Computed values

DFT-r2SCAN gives AlP:Si (F-43m, [Si] = 1.5×10²¹ cm⁻³, 6.25% of the P sublattice) (periodic array of neutral dopants, at the undoped r2SCAN lattice, no spin-orbit coupling) (remark: not checked against measurements; its carriers are neither clearly free nor bound; the valence band edge is ill-defined) a Si p level center in the VB relative to the VBM of -0.12 eV, a bottom of the Si p level in the valence band (above the valence band edge) of -0.27 eV, a top of the Si-p-derived valence-band states above the valence band maximum of -0.03 eV, a filling of the valence-band Si p level of 100 % and a share on Si of the Si p level in the valence band of 28 %.